Q: What does DFT (r2SCAN) give for TiSi(111)/Si(001) contact with Bi dopant atoms on interfacial Si sites (0.56×10¹⁴ per cm²) (remark: an idealized interface; this method failed its lab check)?
A: The ΔSBH for electrons (doped − undoped) is -0.05 eV.

Q: What does DFT (r2SCAN) give for Ru_Ni substitutional defect at the interface between NiGe(001) and Ge(001) (1.03×10¹⁴ per cm²) (remark: the Fermi level reaches a band edge; an idealized interface; this method failed its lab check)?
A: The ΔSBH for electrons (doped − undoped) is 0.01 eV.